With anisotropic Eliashberg theory in r2SCAN, we obtain for D022 HfGa3 (space group I4/mmm) a superconducting transition temperature from anisotropic Eliashberg theory with the r2SCAN functional of 0.0 K. Calculations on Y2RuGe2 (space group No. 12) with a sum over the Fermi surface (r2SCAN on LDA's structure, without spin-orbit coupling) yield a ρλ along the worst axis of 41.5 10⁻¹⁶ Ω m² and a current spin polarisation (positive for majority spin) of 0.00 %. With r2SCAN+D4, we obtain for ZrGeTe4 (space group No. 36) a mass density of 6.14 g/cc and a signed distance to the hull of all other phases (positive above) of -28 meV/atom. With DFT (r2SCAN), we obtain for MnNi6Ge (space group P4/mmm) a ρλ product of 11.0 10⁻¹⁶ Ω m², a best-axis resistivity scaling figure of merit ρ0 × λ of 11.0 10⁻¹⁶ Ω m², a ρλ along the worst axis of 11.0 10⁻¹⁶ Ω m² and a current spin polarisation (positive for majority spin) of 49 %.